First-principles data

r²SCAN gives Y3CuSi2 (Pnma, No. 62) a ρλ product along the least favorable axis of 69.8 ×10⁻¹⁶ Ω m².

r²SCAN predicts that Sr3Si2B6O16 (P-1, No. 2) has an elastic constant C44 of 48.2 GPa, an elastic constant C55 of 77.9 GPa, an elastic constant C66 of 41.4 GPa, an elastic constant C14 of -3.5 GPa, an elastic constant C15 of 1.4 GPa and an elastic constant C16 of 4.3 GPa.